Simulation summary

Within optB88-vdW//PBE0-D3(BJ), the gas-phase reaction SiH3I → SiH2 + HI (remark: the same calculation in ωB97M-V missed its lab check on main-group barriers; the saddle lies below the separated products) is found to have a ΔH‡_298 (single step) of 264.6 kJ/mol.